Calculated properties

r²SCAN+rVV10 run on Sr3Sb2 [I-42d, tetragonal] finished: energy of formation = -1.2 eV/atom
r2SCAN run on Zn5Au7 [C2/m, monoclinic] finished: permittivity at 633 nm (ε1) = -16, permittivity at 633 nm (ε2) = 12
r2SCAN run on Ti4Au2Ga5 [P2/m] finished: mean Bader basin volume (Ti) = 11.5 Å³, mean Bader basin volume (Au) = 21.0 Å³, mean Bader basin volume (Ga) = 18.1 Å³
r²SCAN shifted to the HSE06 gap + SOC run on MoBiO4F [P21/c, monoclinic] finished: refractive index at long wavelengths = 2.16, electronic permittivity = 4.67, refractive index at 589 nm = 2.25, birefringence at long wavelengths = 0.080, birefringence at 589 nm = 0.094, Abbe number = 19